Simulation summary

| Crystal | Functional | Remark | Adsorption energy from the free atom (negative if bound) [eV] |
|---|---|---|---|
| single Ru adatom on O-covered Cu(100) (θ_O = 0.25 ML) | DFT-PBEsol | the same calculation in r2SCAN+rVV10 missed its lab check on metal adatoms; a lower site may have been missed; the adatom is metastable, as it's lower once it enters or rearranges the surface; functionals disagree on its spin; the added element's arrangement is assumed | -5.230 |